DFT results

Within r²SCAN+rVV10 with HSE06 band edges, a Ta3AlC2(0001)/t-HfO2(101) Schottky contact (remark: this method failed a lab check: a barrier's change between two metals on one substrate) is found to have an electron barrier of 1.82 eV and a hole barrier of 4.48 eV. Within r²SCAN+rVV10, a film of rubidium oxide (110) on copper gallium diselenide (110) is found to have a work of separation of 1.23 J/m², a shortest distance across of 1.78 Å and an interface dipole of -3.17 eV. ThNiAs2 [No. 129] was studied in r2SCAN, where its formation energy equals -0.98 eV per atom. a film of Ag3PSe4(110) on arsenic trisulfide (010) was studied in r²SCAN+rVV10, where its work of separation equals 0.283 J/m², its shortest distance across equals 2.79 Å and its interface dipole equals 0.278 eV. Within r²SCAN+rVV10, a film of lanthanum tristannide (100) on hexagonal cadmium selenide (10-10) is found to have a shortest distance across of 2.92 Å and an interface dipole of -1.34 eV. Within r²SCAN+rVV10, P21/c As2Se3(010) on Pm-3m BaSnO3(110), fit 2 is found to have a work of separation of 0.673 J/m², a shortest distance across of 1.84 Å and an interface dipole of 0.120 eV. Within r²SCAN+rVV10, a film of TiW(111) [bcc (111)] on bismuth telluride (0001) is found to have a shortest distance across of 2.69 Å and an interface dipole of -1.00 eV. a film of aluminum(110) on Si3Ge(112) [diamond structure (110)], lattice match 4 was studied in r²SCAN+rVV10 (remark: this method failed a lab check: work of separation), where its work of separation equals 1.87 J/m². a gold(110)/scandium oxide (110) Schottky contact was studied in r²SCAN+rVV10 with HSE06 band edges (remark: this method failed a lab check: a barrier's change between two metals on one substrate), where its electron barrier equals 2.75 eV and its hole barrier equals 2.94 eV. a neodymium scandate (101)/germanium(100) junction, lattice match 3 was studied in r²SCAN+rVV10 with HSE06 band edges (remark: 4f levels left out), where its valence offset (film less substrate) equals -3.16 eV and its conduction offset (film less substrate) equals 2.29 eV. Within r²SCAN+rVV10, a film of ruthenium(10-11) on rhombohedral gallium oxide (01-12) is found to have a shortest distance across of 2.05 Å and an interface dipole of -0.0404 eV. Within r²SCAN+rVV10, a film of scandium monosilicide (001) on aluminum fluoride (01-12) (remark: this method failed a lab check: work of separation) is found to have a work of separation of 0.826 J/m². Within r²SCAN+rVV10, a film of Ti3InN(100) on BaNbO3(100) is found to have a work of separation of 4.18 J/m², a shortest distance across of 2.02 Å and a contact potential of 1.09 eV. P42/mnm Bi2MgO6(110) on Amm2 BaTiO3(010) was studied in r²SCAN+rVV10, where its work of separation equals 1.48 J/m², its shortest distance across equals 2.10 Å and its interface dipole equals 1.52 eV. a film of hafnium(0001) on lanthanum fluoride selenide (0001) was studied in r²SCAN+rVV10 (remark: this method failed a lab check: work of separation), where its work of separation equals 1.87 J/m². a vertical antimony telluride/gallium(II) sulfide heterostructure of monolayers was studied in r²SCAN+rVV10 with HSE06 band edges, where its electron barrier from the lower sheet into the upper equals -0.951 eV. a film of lithium(110) on Y3Ge4(001) was studied in r²SCAN+rVV10, where its work of separation equals 1.66 J/m², its shortest distance across equals 2.44 Å and its contact potential equals -1.18 eV. the Hf2ZnN (010) surface [No. 63] was studied in r2SCAN, where its surface energy equals 1.66 J/m². Within r²SCAN+rVV10, Im-3m Na(110) on P-4m2 AlGaAs2(100) [zincblende (110)] (remark: this method failed a lab check: work of separation) is found to have a work of separation of 0.880 J/m². Within r²SCAN+rVV10 with HSE06 band edges, a Ba2ZnN2(110)/cadmium tin arsenide (101) junction is found to have a valence offset (film less substrate) of -0.900 eV and a conduction offset (film less substrate) of 0.0924 eV. Within r²SCAN+rVV10 with HSE06 band edges, I-42d CuAlTe2(110) on I-4 ZnIn2Te4(100) is found to have a valence offset (film less substrate) of -0.140 eV and a conduction offset (film less substrate) of 0.525 eV. Within r²SCAN+rVV10, a film of manganese aluminum (001) on gallium selenide (0001) [P6_3/mmc] (remark: this method failed a lab check: work of separation) is found to have a work of separation of 0.826 J/m². NbWNi6 [No. 25] was studied in r2SCAN, where its formation energy equals -0.18 eV per atom. Within r²SCAN+rVV10, P6/mmm HfB2(11-20) on Pnma HfSi(210) is found to have a work of separation of 3.50 J/m², a shortest distance across of 2.04 Å and a contact potential of 0.0494 eV. YCoC [No. 131] was studied in r2SCAN, where its formation energy equals -0.37 eV per atom. Within r²SCAN+rVV10, a film of trichromium silicide (100) on gold(100), lattice match 4 is found to have a work of separation of 3.18 J/m², a shortest distance across of 2.55 Å and a contact potential of -1.10 eV. K0.5Ag0.5NbO3/LaAlO3 on NdGaO3(001) was studied in a dielectric-dependent hybrid + SOC, where its hole barrier from the first layer into the second equals 0.613 eV, its calculated first layer's gap equals 2.43 eV and its calculated second layer's gap equals 5.44 eV. Within r²SCAN+rVV10, a film of rhombohedral molybdenum disulfide (0001) on Ca3GeO(110) is found to have a work of separation of 0.850 J/m², a shortest distance across of 2.48 Å and an interface dipole of 2.44 eV. a film of titanium trialuminide (112) on lanthanum chromite (001) was studied in r²SCAN+rVV10 (remark: this method failed a lab check: work of separation), where its work of separation equals 1.94 J/m². C2/m TaAs2(10-1) on Fm-3m LaSe(100) was studied in r²SCAN+rVV10, where its work of separation equals 1.49 J/m², its shortest distance across equals 2.86 Å and its contact potential equals 2.85 eV. Within r²SCAN+rVV10, a film of YPd3(111) on ScAl3C3(0001) (remark: this method failed a lab check: work of separation) is found to have a work of separation of 1.97 J/m². MnNi5 [No. 65] (compare: mixture) was studied in RPBE, where its volume in RPBE equals 11.58 Å³ per atom, its formation energy in RPBE equals -0.085 eV per atom and its largest moment on an atom in RPBE equals 3.32 μB.